{"compound": "LaY4Al2", "space_group": "R-3m", "method": "r2SCAN+SOC", "remark": "doubtful: it includes the strain energy of another functional's geometry", "energy of formation [eV/atom]": -0.25}
{"compound": "AgAuMn", "space_group": "I4mm", "method": "PBEsol+DMFT", "largest lasting moment of a d shell in the paramagnet [μB]": 3.834, "largest instantaneous moment of a d shell [μB]": 3.921}